Computed values

Crystal  Symmetry  Case  Functional  Lowest optical phonon at the zone centre (negative if imaginary) [cm⁻¹]
Ba2PdPtH8  C2/m  -  vdW-DF-cx  53.67
C2GeSi5  Pmm2, orthorhombic  uniaxial ε_[100] = +3.6%, ε⊥ = 0  HISS  121.0